Q: What does PBE+D3(BJ) give for InGaNAs (space group Pm) (remark: doubtful: it includes the strain energy of another functional's geometry)?
A: The energy of mixing from In2NAs and Ga2NAs in the Pmn21 structure is 5.065 meV/atom.